Calculated properties

| formula | system | functional | remark | energy difference ΔE relative to the rutile structure [meV per formula unit] |
|---|---|---|---|---|
| anatase TiO2 with 1 In for Ti and 1 P for Ti in 16 formula units | lowest arrangement found, stress-free | r2SCAN+rVV10 | this method missed its lab check; these methods wrongly put other TiO2 phases below rutile | -12.6 |
| α-PbO2-structured TiO2 with 1 Ti replaced by In and 1 O replaced by F in a cell of 16 formula units | lowest arrangement found, stress-free | PBEsol | the same calculation in r2SCAN+rVV10 missed its lab check; these methods wrongly put other TiO2 phases below rutile; the α-PbO2-type cell's phonons weren't tested | -17.9 |